DFT results

Formula	Symmetry	Functional	Result
HfZr3Ir4Ni4	Cm, monoclinic	DFT (r2SCAN)	avg. distance from Hf to its 15 NNs 3.011 Å; avg. distance from Zr to its 15 NNs 3.015 Å
HfNb3Pt4Ge4	Pm, monoclinic	DFT (r2SCAN)	avg. distance from Hf to its 15 NNs 3.045 Å; avg. distance from Nb to its 15 NNs 3.035 Å